First-principles data

| crystal | symmetry | functional | atomic volume [Å³/atom] |
|---|---|---|---|
| tetragonal Cd3ZnS4 | P-4m2, No. 115 | PBEsol | 23.3 |
| Pb3C2Ge | Imm2 | MACE-MPA-0 (machine-learned potential) | 22.3 |
| rhombohedral NiAuIn2 | R3m, No. 160 | HSE06 | 19.6 |
| tetragonal Y4In2O | I4/mmm, No. 139 | LDA | 23.5 |